| crystal | symmetry | system | method | remark | result | experiment |
|---|---|---|---|---|---|---|
| 6-cation-layer free-standing (101̄0) slab of hexagonal wurtzite AlN (P63mc) | - | p(3×2), clean surfaces, 1 Lu on Al sites per 92 Å², dopants one cation layer below the surface | r2SCAN on r2SCAN+rVV10 geometries | the same calculation in r2SCAN+rVV10 missed its lab check | segregation energy from the film's middle (negative if favorable) -0.263 eV per Lu | - |
| one Rh-for-Si substitution 2.7 Å deep in IrSi(011) with Si termination | - | b < a < c setting | rev-vdW-DF2 | this method missed its lab check on pure metals; a whole plane shifted sideways, so it may depend on the slab's size; reference state: a whole plane shifted sideways, so it may depend on the slab's size | segregation energy (from the like site 4.5 Å deep, negative if this site is favored) 0.32 eV | - |
| amorphous Ga-Zn oxide (Ga:Zn = 5:1) | - | Ga atom (bonded to 5 O; to 4 O without the defect; 3.95 Å from the defect) at an O vacancy (charge +2; the missing O was bonded to 3 Ga; nearest metals Ga at 2.2 Å, Ga at 2.3 Å, Ga at 2.4 Å, Ga at 2.9 Å and Ga at 3.3 Å) | HSE06 on r2SCAN geometries | such values missed their lab check; a learned potential made the glass | quadrupole coupling C_Q of ⁷¹Ga -15.6 MHz | - |
| wurtzite AlN with Ca on 2.08% of the cation sites and O on 2.08% of the anion sites | - | stress-free, one quasi-random Al47CaN47O cell, uniform polarization reversal through the layered hexagonal structure | DFT-LDA | the same calculation in r2SCAN+rVV10 missed its lab check; real films switch at far lower fields | intrinsic coercive field from the path's steepest slope (forward) 26.8 MV/cm; intrinsic coercive field from the path's steepest slope (backward) 26.8 MV/cm | - |
| interstitial Cl in amorphous In-Zn oxide (In:Zn = 5:1) | - | mean over sites | HSE06 (relaxed in HSE06) + transition-state theory with r2SCAN prefactors | a learned potential made the glass; not checked against measurements; a lower hop is often missed; one hop doesn't show how mobile it is | log10 of the lowest-barrier hop's rate per second (charge -1, Cl moves to another place, at 100 °C) -4.6; log10 of the lowest-barrier hop's rate per second (charge -1, Cl moves to another place, at 250 °C) 0.4; log10 of the lowest-barrier hop's rate per second (charge -1, Cl moves to another place, at 400 °C) 3.1 | - |
| hydroxylated α-Al2O3(1-102), with 4.1 terminal OH and 4.1 bridging OH per nm², after adsorbing 0.8 HCl per nm² | - | removal of one surface atom as H2O(g), 1.22 nm² cell | rev-vdW-DF2//r2SCAN+rVV10 | not checked against measurements; an upper bound; the starting surface has a lower form | removal energy (at the easiest site found, with any ligands taken from the surface) 1.67 eV | - |
| GaAlSb₂ | #115 | zinc substituting for aluminum (ZnAl), chemically ordered alloy | DD-RSH-CAM + a hydrogenic model with r2SCAN's band mass | spin-orbit coupling matters here, and is left out; this method missed its lab check | transition level above valence band (0/-1) 0.02 eV; transition level below conduction band (0/-1) 1.14 eV | - |
| Ta substituting for Al at the Σ5 (310)[001] symmetric tilt grain boundary in θ-CuAl2 | - | solute coverage 2.2 atoms/nm² | r2SCAN meta-GGA | may include another fault beside the boundary | shortest Ta-Al distance 2.69 Å; shortest Ta-Cu distance 2.90 Å; Bader charge of the Ta solute -0.28 e; expansion normal to the boundary, relative to the clean one -0.03 Å | - |
| gaseous TaOCl | - | name: chlorooxotantalum | ωB97M-V//ωB97X-D3(BJ) | not checked against measurements; a ground state's spin is unsure; spin-contaminated; lacks the spin-orbit correction; lacks much of the ion's spin-orbit lowering | adiabatic electron affinity 1.77 eV | - |
| layered hexagonal (held flat) AlN with Zn on 16.7% of the cation sites and Si on 16.7% of the cation sites | - | clamped to the wurtzite phase's (0001) plane at +1% biaxial strain, one quasi-random Al32Zn8Si8N48 cell | r2SCAN meta-GGA | not checked against measurements | lattice constant a 3.134 Å; lattice constant c 4.520 Å | - |
| HfO2 | Pca21 | Ta on Hf's site next to interstitial H, charge -3, C1 symmetry, local vibrational mode: the 2nd highest of 3 | r2SCAN meta-GGA | - | isotope shift of the harmonic wavenumber (D in place of the defect's H) -371.5 cm-1; harmonic H/D wavenumber ratio (D in place of the defect's H) 1.389 | - |
| aqueous cleavage of the Ge-O bond of GeH2(GeH3)-OH (a cluster model of germanium) by acid hydrolysis with H3O⁺ | - | 3 additional explicit water molecules, 1 M etchant, associative mechanism | ωB97M-V/C-PCM//B3LYP-D4 | this method missed its lab check; no saddle was found, so a constrained structure stands in for it | Gibbs energy of the first transition state relative to the separated reactants (Ge-O forms, 25 °C) 42.5 kJ/mol; Gibbs energy of the second transition state relative to the separated reactants (Ge-O breaks, 25 °C) 38.6 kJ/mol | - |
| the gas-phase dissociative electron attachment e⁻ + TeMe(OtBu) → Te(OtBu) + CH3⁻ | - | - | ωB97M-V//ωB97X-D3(BJ) | not checked against measurements | thermochemical threshold energy at 0 K 2.17 eV | - |
| RhF₆* + B* → RhF₅* + BF* on Rh(111) (23.8 B/nm² precoverage) | - | lateral cell area: 1.01 nm² | harmonic transition-state theory on optB88-vdW//rev-vdW-DF2 | the same calculation in rev-vdW-DF2 missed its lab check on clean surfaces' barriers; the surface itself rearranges; the layer rearranges into a lower form than its reference; an adsorbed state may be short-lived; the layer has a lower arrangement that the search missed; the barrier may be too high, as the path starts above the reactants' lowest state; only an estimate, as no saddle converged; may be too fast, as any rise to the separated fragments isn't counted; further bonds break past the saddle | log10 of the forward rate constant in s⁻¹ (200 °C, per site at unit coverages) -6.7; log10 of the forward rate constant in s⁻¹ (300 °C, per site at unit coverages) -3.2; log10 of the forward rate constant in s⁻¹ (400 °C, per site at unit coverages) -0.7 | - |
| GaN | - | calcium-hydrogen pair (Ca(Ga)–Hᵢ), charge +1, spin 1/2, about C1 symmetry, nucleus: Ca with 4 N at 2.20 to 2.28 Å, part of the defect, 2.28 Å from the atom with the most spin | PBEsol on HSE06 geometries | - | quadrupole coupling eQVzz/h of ⁴³Ca -1.26 MHz; net spin on the atom (in its Voronoi cell) 0.026 electrons | - |
| Al₃Sc | #221 | Ga randomly substituted for Al, 25.0 defects per 100 lattice sites, i.e. 33% of the Al sublattice | DFT (PBEsol) | - | density of states at the Fermi level 0.36 states/(eV atom) | - |
| Pt(111) surface | #225 | assuming the surface does not reconstruct | DFT (PBEsol) | not checked against measurements | surface energy 1.84 J/m² | Pt (Fm-3m): mean surface energy 2.28 J/m² (at the melting point) |
| pristine tungsten (110) substrate | - | surface W atom (bonded to H and 10 W; 0.1 Å below the adsorbate-free surface's top heavy atom) beside the adsorbed product of the step Ta(NMe2)5 → Ta(NMe2)4* + NMe2*, coverage 0.88 × 10¹⁴ cm⁻² | r2SCAN ΔSCF on r2SCAN+rVV10 geometries | its lab check passed, but had no case like this; the product may have lower forms | core-level W 4f7/2 binding energy (from the Fermi level, calibrated to one measured line) 31.02 eV; core-level W 4f7/2 binding-energy shift (relative to the substrate's own line) -0.37 eV; initial-state part of the W 4f7/2 shift (relative to the substrate's own line) -0.22 eV; final-state (screening) part of the W 4f7/2 shift (relative to the substrate's own line) -0.15 eV | - |
| pristine (0001) surface of hexagonal La₂O₃ | - | ordered monolayer of the sulfonic acid C12H26O3S (R-SO3H → RSO3* + H*, R = dodecyl, H* on a surface anion), packing density 4.99 molecules/nm², 2 per supercell | BEEF-vdW on rev-vdW-DF2 geometries | this kind of calculation missed its lab check; such changes were mostly too negative; includes a rearrangement of the surface | change in work function on coating (the step in the vacuum level, with no band bending) -1.15 eV | - |
| amorphous multicomponent oxide with In, Ga and Zn cations in a mole ratio of 10:1:1 | - | H atom (neighbours In at 1.76 Å (which has 4 O), In at 2.25 Å (3 O); nearest O at 2.38 and 2.63 Å) at an O vacancy with one H 2.3 Å away (charge -1; as H on metal; the missing O was bonded to 3 In; the metals nearest to the vacant site are In at 1.5 Å, In at 1.9 Å, In at 2.3 Å, In at 3.1 Å and In at 3.5 Å) | LAK on r2SCAN geometries | such values missed their lab check, which had only other elements; a learned potential made the glass; it may ionize in a larger cell; metals trap two of the electrons, and in HSE06 such forms are almost never as stable as charge +1 | quadrupole coupling C_Q of ²H 0.050 MHz; field-gradient asymmetry η 0.18 | - |
| HfO₂ on (001)-oriented Si | - | O atom (bonded to 3 Hf at 2.00 to 2.17 Å; 2.4 Å from the defect's centre; 7.1 Å into the amorphous HfO2 from the other interface) at an O vacancy (charge 0; 6.6 Å into the amorphous HfO2 from the interface) in a stack | HSE06 ΔSCF | atoms' shifts narrowly missed their lab check; one small model of the interface | core-level O 1s binding-energy shift (relative to the same atom without the defect) 0.48 eV | - |
| the reaction Ni(tmeda)Cl2* + Al(CH3)2Cl* → Ni(tmeda)Cl* + Al(CH3)2Cl2* on Al-terminated Ni2Al3(10-11) | - | tmeda: tetramethylethylenediamine | RPBE//rev-vdW-DF2 | this method puts whole depositions too far uphill | reaction energy (each species adsorbed separately) -0.58 eV | - |
| gaseous Ir(SiCl3)Cl2 | - | - | ωB97M-V//ωB97X-D3(BJ) | strong spin-orbit coupling is left out | energy of the singlet relative to the triplet 13.7 kJ/mol | - |
| amorphous ternary oxide containing indium and zinc in a mole ratio of 1 to 5 | - | O atom (bonded to 2 In and 2 Zn; 3.27 Å from the defect) at an O vacancy (charge 0; the missing O was bonded to 2 In and 2 Zn; nearest metals In at 1.5 Å, Zn at 2.0 Å, In at 2.5 Å, Zn at 2.5 Å and Zn at 3.3 Å) | r2SCAN meta-GGA | not checked against measurements; a learned potential made the glass; includes a lasting rearrangement of the glass; with the core hole its sign may differ | initial-state O 1s binding-energy shift (relative to its element's mean in the defect-free film) 0.30 eV; initial-state O 1s binding-energy shift (relative to the same atom without the defect) 0.08 eV | - |